| Compound | Symmetry | System | Functional | Remark | Result | experiment |
|---|---|---|---|---|---|---|
| Sc4In3N7 | I4/mmm | at 12 GPa | SOGGA11-X | - | calculated direct gap E_g,dir 3.468 eV; median optical transition energy E_med 8.868 eV | - |
| Os6BSi2 | P-62m | - | PBEsol | doubtful: the cell is unstable against strain in DFT | C11 350.0 GPa; C12 457.0 GPa; C13 215.4 GPa; C33 636.7 GPa; C44 161.2 GPa | - |
| zinc-blende gallium mononitride | F-43m | ε_[110] = +0.8%, uniaxial | r2SCAN | - | CBM effective mass 0.17 m0 | unstrained GaN (zincblende, F-43m): electron mass 0.15 m_e (band edge) |
| kesterite Cu2ZnGeTe4 | - | at 6 GPa | r2SCAN | - | change in cell volume -8.547 % | - |
| FeIr2 | P-3m1 | parallel spin configuration | PBEsol+SOC | - | maximum local spin moment 2.276 Bohr magnetons; maximum absolute local orbital moment 0.084 Bohr magnetons | - |
| CrFe2Ni9 | P4/mmm | - | r2SCAN | - | bulk elastic modulus 198 GPa | - |
| Sb2S2Te | I4/mmm | - | SCAN+rVV10 | - | E_f -0.02 eV per atom | - |
| NbWSi2C4 | P3m1 | - | r2SCAN-L | - | average volume per atom 11.9 Å^3/atom | - |
| Ca2GaSe4 | P2_1/c | cell parameters taken from Ba2GaSe4 | DD-r2SCANH | - | calculated VBM–CBM gap 2.79 eV | - |
| Cs4MgAs2 | R-3m | - | PBEsol | - | m_h* (harmonic average over directions) 1.361 m0 | - |
| NaPbMnH6 | F-43m | - | BEEF-vdW | without LO-TO splitting | highest phonon wavenumber at q = 0 (without LO–TO splitting) 1650 1/cm | - |
| SnHgSe2 | - | 2D sheet | LDA | - | average in-plane Young's modulus Y_2D 24.84 N/m | - |
| RhCu7 | Fm-3m | - | GFN1-xTB (tight binding) | - | bulk elastic modulus 87 GPa | - |
| PtTa2Te6 | C2/m | cell parameters taken from PtV2Te6 | HSE06+D3(BJ) | - | calculated VBM–CBM gap 0.00 eV | - |
| VNi7 | Fm-3m | - | PBEsol | - | total magnetic moment per atom 0.16 μB/atom | - |
| Ir5Pt3Ni2 | Cm | Cm configuration, 50% heteroatomic pairs | PBEsol | - | average volume per atom 13.7 Å^3/atom | - |
| NbRu2Al6 | Fmmm | - | PET-OMat-S (machine-learned potential) | without LO-TO splitting | highest phonon wavenumber at q = 0 (without LO–TO splitting) 381 1/cm | - |
| TiTa2CrN4 | R3m | - | r2SCAN | - | average DOS within approximately ±0.2 eV of the Fermi level 0.393 states/eV per atom; spin polarization near the Fermi level -2.31 %; maximum local spin moment 2.465 Bohr magnetons | - |
| IrPtNiGa | P4/nmm | - | PBEsol+DMFT | - | maximum PM-phase persistent d-shell moment 0.316 Bohr magnetons; largest unscreened (instantaneous) d-shell local moment 1.054 Bohr magnetons; ratio of the quasiparticle effective mass to the band mass 1.434 | - |
| p-chloranil (C6Cl4O2) | - | at 1.5 GPa | HSE06+D3(BJ) | - | calculated VBM–CBM gap 2.29 eV | - |
| Nb2VSiGe5 | C2 | - | PBEsol | - | bulk elastic modulus 160 GPa | - |
| W3Si2 | P4/mbm | under biaxial strain of +1% in the (001) plane | optB86b-vdW | - | average DOS within approximately ±0.2 eV of the Fermi level 0.523 states/eV per atom | - |
| hexagonal zirconium(II) oxide | - | +1.5% (0001) biaxial strain, out-of-plane dimension fixed | r2SCAN | - | average DOS within approximately ±0.2 eV of the Fermi level 0.038 states/eV per atom; mean in-plane stress σ_∥ (positive = tensile) 6.703 GPa | - |
| Cu3AlGa2Te6 | Cm | Cm order with 33% unlike pairs | HSE06 | doubtful: it includes the strain energy of another functional's geometry | E_f -0.35 eV per atom | - |
| Cs2PbCl5Br | I4mm | - | LDA | doubtful: it includes the strain energy of another functional's geometry | E_f -1.51 eV per atom | - |
| ordered Sr0.5Ba0.5NbO3 | P4/mmm | - | SevenNet-l3i5 (machine-learned potential) | without LO-TO splitting | highest phonon wavenumber at q = 0 (without LO–TO splitting) 554 1/cm | - |
| InNiSb | F-43m | - | OFR2 | - | calculated VBM–CBM gap 0.00 eV | - |
| Mg2VTaN4 | P2/m | - | SevenNet-0 (machine-learned potential) | - | Voigt–Reuss–Hill shear modulus 64.53 GPa; Young's modulus (Voigt–Reuss–Hill average) 174.4 GPa; highest Gamma-point phonon wavenumber of the calculated cell 517.5 1/cm; Poisson's ratio (Hill) 0.352; longitudinal wave velocity of the polycrystalline aggregate 6.427 km s⁻¹; polycrystalline transverse sound velocity 3.075 km s⁻¹ | - |
| Sc4PtCo2Ga | R-3m | - | HSE12s | - | total magnetic moment per atom 0.30 μB/atom | - |
| C5As4 | R3c | - | optB88-vdW | - | m_h* (harmonic average over directions) 0.983 m0 | - |
| PbPd6Bi | Cmmm | ordered Cmmm structure | r2SCAN | - | average volume per atom 17.0 Å^3/atom | - |
| WMo2O8 | P-3m1 | - | HSE06 | - | average DOS within approximately ±0.4 eV of the Fermi level 0.204 states/eV per atom | - |